Simulation summary

Compound & Space group & Functional & Smallest first-neighbour distance of antimony [Å] & Maximum distance from Sb to its first-shell neighbors [Å] \\
\hline
GeSb2SeTe3 & Pm & rev-vdW-DF2 & 2.990 & 3.182 \\
BaLaNiSbO6 & Cm & HSE06 & 1.969 & 1.999 \\
GeBiSbTe4 & Cm & r2SCAN+rVV10 & 2.963 & 3.226 \\
In6NSb2PAs2 & Cm & r²SCAN & 2.755 & 2.896 \\
MnSbS2Br & C2/m & r²SCAN & 2.485 & 3.030 \\
SbP5 & Cm & r2SCAN+D3(BJ) & 2.528 & 2.933 \\
BaSbAs & P2_1/m & r²SCAN & 2.902 & 2.902 \\